orthorhombic titanium silicide (TiSi) (#62), cleavage along the (001) plane, FeB-type structure, axes b < c < a, cut between atomic planes 1.28 Å apart, with Ti outermost on both sides; r²SCAN; energy per unit area to pull the two half-crystals rigidly apart by 0.15 Å 0.145 J/m^2; energy per unit area to pull the two half-crystals rigidly apart by 0.3 Å 0.498 J/m^2; energy per unit area to pull the two half-crystals rigidly apart by 0.45 Å 0.958 J/m^2; energy per unit area to pull the two half-crystals rigidly apart by 0.54 Å 1.255 J/m^2; energy per unit area to pull the two half-crystals rigidly apart by 0.6 Å 1.453 J/m^2; energy per unit area to pull the two half-crystals rigidly apart by 0.8 Å 2.083 J/m^2
hexagonal Y (#194), cleavage along the (10-11) plane, cut between atomic planes 2.32 Å apart; r²SCAN (remark: a lower, probably false magnetic state was set aside); energy per unit area to pull the two half-crystals rigidly apart by 1.05 Å 0.686 J/m^2; energy per unit area to pull the two half-crystals rigidly apart by 1.4 Å 0.985 J/m^2; energy per unit area to pull the two half-crystals rigidly apart by 1.9 Å 1.355 J/m^2; energy per unit area to pull the two half-crystals rigidly apart by 2.6 Å 1.731 J/m^2; energy per unit area to pull the two half-crystals rigidly apart by 3.6 Å 2.019 J/m^2; rigid separation energy in the large-separation limit 2.176 J/m^2
cubic Cu (#225), decohesion at a (100) layer of ruthenium atoms substituting for copper, 3.92 Ru per nm² or 1 per 4 primitive cells of the plane, neutral cell, cut between atomic planes 1.79 Å apart; r²SCAN; energy per unit area to pull the two half-crystals rigidly apart by 2.2 Å 3.498 J/m^2; rigid separation energy in the large-separation limit 3.845 J/m^2
cubic titanium nitride (TiN) (#225), decohesion at a (100) layer of fluorine atoms substituting for nitrogen, 2.79 F per nm² or 1 per 4 primitive cells of the plane, neutral cell, cut between atomic planes 2.12 Å apart, with Ti and N outermost on both sides; r²SCAN; energy per unit area to pull the two half-crystals rigidly apart by 2.2 Å 3.041 J/m^2; rigid separation energy in the large-separation limit 3.353 J/m^2
TaN (P-6m2), cleavage through a sheet of Si on N sites in the (10-10) plane, WC-type structure, 2.95 Si per nm² or 1 per 4 primitive cells of the plane, neutral cell, cut between atomic planes 1.70 Å apart, with N outermost on one side and Ta on the other; r²SCAN (remark: r2SCAN probably overstates the clean faces' magnetism; the guest affects this cut only indirectly); energy per unit area to pull the two half-crystals rigidly apart by 2.2 Å 5.954 J/m^2; rigid separation energy in the large-separation limit 6.199 J/m^2
cubic scandium nitride (ScN) (#225), cleavage along the (211) plane, cut between atomic planes 0.92 Å apart, with Sc and N outermost on both sides; r²SCAN; energy per unit area to pull the two half-crystals rigidly apart by 0.15 Å 0.191 J/m^2; energy per unit area to pull the two half-crystals rigidly apart by 0.3 Å 0.679 J/m^2; energy per unit area to pull the two half-crystals rigidly apart by 0.45 Å 1.347 J/m^2; energy per unit area to pull the two half-crystals rigidly apart by 0.6 Å 2.115 J/m^2; energy per unit area to pull the two half-crystals rigidly apart by 0.71 Å 2.704 J/m^2; energy per unit area to pull the two half-crystals rigidly apart by 0.8 Å 3.187 J/m^2
cubic Ni-Al compound NiAl (#221), decohesion at a (110) layer of aluminum atoms substituting for nickel, 2.16 Al per nm² or 1 per 4 primitive cells of the plane, neutral cell, cut between atomic planes 2.02 Å apart, with Ni and Al outermost on both sides; r²SCAN; energy per unit area to pull the two half-crystals rigidly apart by 0.25 Å 0.306 J/m^2; energy per unit area to pull the two half-crystals rigidly apart by 0.45 Å 0.787 J/m^2; energy per unit area to pull the two half-crystals rigidly apart by 0.52 Å 0.973 J/m^2; energy per unit area to pull the two half-crystals rigidly apart by 0.65 Å 1.316 J/m^2; energy per unit area to pull the two half-crystals rigidly apart by 0.9 Å 1.921 J/m^2; energy per unit area to pull the two half-crystals rigidly apart by 1.4 Å 2.751 J/m^2
orthorhombic titanium silicide (TiSi2) (#70), cleavage along the (111) plane, C54 structure, axes b < a < c, cut between atomic planes 0.93 Å apart, with Si outermost on both sides; r²SCAN (remark: r2SCAN probably overstates the clean faces' magnetism); energy per unit area to pull the two half-crystals rigidly apart by 1.4 Å 3.178 J/m^2; energy per unit area to pull the two half-crystals rigidly apart by 1.9 Å 3.789 J/m^2; energy per unit area to pull the two half-crystals rigidly apart by 2.6 Å 4.145 J/m^2; energy per unit area to pull the two half-crystals rigidly apart by 3.6 Å 4.306 J/m^2; rigid separation energy in the large-separation limit 4.375 J/m^2
trigonal platinum selenide (PtSe2) (#164), cleavage along the (0001) plane, 1T polytype, cut between atomic planes 2.70 Å apart, with Se outermost on both sides; r2SCAN+rVV10; energy per unit area to pull the two half-crystals rigidly apart by 0.15 Å 0.004 J/m^2; energy per unit area to pull the two half-crystals rigidly apart by 0.3 Å 0.015 J/m^2; energy per unit area to pull the two half-crystals rigidly apart by 0.45 Å 0.032 J/m^2; energy per unit area to pull the two half-crystals rigidly apart by 0.6 Å 0.052 J/m^2; energy per unit area to pull the two half-crystals rigidly apart by 0.8 Å 0.082 J/m^2; energy per unit area to pull the two half-crystals rigidly apart by 0.9 Å 0.097 J/m^2
monoclinic gallium oxide (Ga2O3) (#12), (100) cleavage through a layer of interstitial H, β-gallia-type structure, axes b < c < a, β = 104°, 5.64 H per nm² or 1 per primitive cell of the plane, neutral cell, cut between atomic planes 1.83 Å apart, with O outermost on both sides; r²SCAN; energy per unit area to pull the two half-crystals rigidly apart by 2.2 Å 1.041 J/m^2; rigid separation energy in the large-separation limit 1.182 J/m^2
hexagonal molybdenum selenide (MoSe2) (#194), cleavage along the (0001) plane, 2H polytype, cut between atomic planes 3.24 Å apart, with Se outermost on both sides; r2SCAN+rVV10; energy per unit area to pull the two half-crystals rigidly apart by 0.15 Å 0.007 J/m^2; energy per unit area to pull the two half-crystals rigidly apart by 0.3 Å 0.024 J/m^2; energy per unit area to pull the two half-crystals rigidly apart by 0.45 Å 0.047 J/m^2; energy per unit area to pull the two half-crystals rigidly apart by 0.6 Å 0.071 J/m^2; energy per unit area to pull the two half-crystals rigidly apart by 0.67 Å 0.083 J/m^2; energy per unit area to pull the two half-crystals rigidly apart by 0.8 Å 0.105 J/m^2
cubic strontium titanium oxide (SrTiO3) (#221), cleavage along the (110) plane, cubic perovskite structure, a cut that shares one atomic plane's atoms between the two sides, with O outermost on both sides; r²SCAN (remark: in r2SCAN the structure is unstable, or nearly so, even before it's strained; this cut was chosen for its relaxed work, and a flat one may break fewer bonds); energy per unit area to pull the two half-crystals rigidly apart by 1.05 Å 2.707 J/m^2; energy per unit area to pull the two half-crystals rigidly apart by 1.4 Å 3.438 J/m^2; energy per unit area to pull the two half-crystals rigidly apart by 1.9 Å 4.084 J/m^2; energy per unit area to pull the two half-crystals rigidly apart by 2.6 Å 4.502 J/m^2; energy per unit area to pull the two half-crystals rigidly apart by 3.6 Å 4.701 J/m^2; rigid separation energy in the large-separation limit 4.774 J/m^2